According to r2SCAN on r2SCAN+rVV10 geometries, reacted HBr (split into Br (with no bond to the surface) and H (on N)) on TiN(111) slab capped by a complete layer of NH in place of the next N plane (coverage 1.08 per nm²) (remark: an idealized termination; other products may be lower) has a work function of the adsorbate-covered surface of 4.76 eV.
At the HSE06 level, an oxygen vacancy defect complexed with lithium at the gallium position in beta-gallium oxide (on the Ga site with 6 O neighbours at a mean 2.00 Å and the O site with 3 Ga neighbours at a mean 1.87 Å, net spin 1 μB at charge -1 and 0 μB at charge -2, in a metastable form at charge -1) (remark: one charge is never the lowest (negative U); such values missed their lab check) shows a reorganization energy in charge state -1, from the optimized geometry of charge state -2 of 1.25 eV, a Huang–Rhys factor for lattice relaxation after the charge-state change -2 → -1, evaluated in charge state -1 of 40, an effective vibrational energy ħΩ of the charge -1 state along the -1/-2 configuration coordinate of 26 meV, a reorganization energy in charge state -2, from the optimized geometry of charge state -1 of 1.43 eV, a Huang–Rhys factor for lattice relaxation after the charge-state change -1 → -2, evaluated in charge state -2 of 38 and an effective vibrational energy ħΩ of the charge -2 state along the -1/-2 configuration coordinate of 33 meV.